Computed values

[rev-vdW-DF2] PtSeBr₂ [P2₁/m]: mean electron effective mass = 0.43 electron masses
[r²SCAN] ScInN2 [Amm2]: mean electron effective mass = 0.41 electron masses
[PBEsol] sodium tetrathioantimonate [P4̄3m]: mean electron effective mass = 0.40 electron masses
[r2SCAN+D3(BJ)-ATM] Cs₅AuI₄ [I4/mmm]: mean electron effective mass = 0.59 electron masses
[r²SCAN] BeAl₂TeSe₃ [P1]: mean electron effective mass = 0.35 electron masses
[r²SCAN] Ga₂Al₅As₅Sb₂ [R3m]: mean electron effective mass = 0.36 electron masses
[HSE06] Mg₂Hg₄Se₃S₃ [P1]: mean electron effective mass = 0.13 electron masses
[GLLB-SC] ordered GeS₀.₅Se₁.₅ [Cm]: mean electron effective mass = 0.55 electron masses
[HISS+SOC] ordered Al₀.₂₅In₀.₇₅OF [P3m1]: mean electron effective mass = 0.39 electron masses
[r²SCAN] ordered Sn₀.₇₅Ge₀.₂₅Se₂ [C2]: mean electron effective mass = 0.28 electron masses
[SOGGA11] AgCuZnSiS₄ [I4̄]: mean electron effective mass = 0.21 electron masses
[PBEsol] SrMg₂F₆ [P3̄1m]: mean electron effective mass = 0.53 electron masses
[TASK] Mg₂MnHgTe₄ [P3m1] (remark: not the ground state): mean electron effective mass = 0.18 electron masses
[r²SCAN] ordered PbSe₁.₅S₀.₅ [Pm]: mean electron effective mass = 0.51 electron masses
[PBEsol] LiCaCoH₆ [F4̄3m]: mean electron effective mass = 0.65 electron masses
[r²SCAN] ordered Cs₂S₀.₅Se₀.₅ [P4/mmm]: mean electron effective mass = 0.35 electron masses